Calculated properties

chalcopyrite CuGaSe2 (I-42d), on the r2SCAN structure by G0W0 from PBE → computed band gap 1.10 eV [experimental value: band gap 1.72 eV (chalcopyrite)]
Ni4Pt3 (Immm) by r2SCAN + spin-orbit coupling → MAE density 2.04 MJ/m³, magnetic anisotropy energy (MAE) 0.28 meV per magnetic atom, anisotropy field 8.4 T, magnetic hardness parameter 2.62, upper limit of the energy product 74 kJ/m³
RbPbHgBr₅ (C2/c, #15) by r2SCAN+rVV10 → EFG V_zz (Hg) -10.9 ×10²¹ V/m², (V_xx − V_yy)/V_zz at the Hg site 0.33, modulus of the mercury nuclear quadrupole coupling e²Qq/h 102 MHz, highest NQR transition frequency for Hg 51.8 MHz
Y₂HfInN (P4/mmm, #123) by DFT-r2SCAN → EFG V_zz (In) -6.43 ×10²¹ V/m², (V_xx − V_yy)/V_zz at the In site 0.00, modulus of the indium nuclear quadrupole coupling e²Qq/h 120 MHz, highest NQR transition frequency for In 20.0 MHz, EFG V_zz (N) -2.22 ×10²¹ V/m², (V_xx − V_yy)/V_zz at the N site 0.00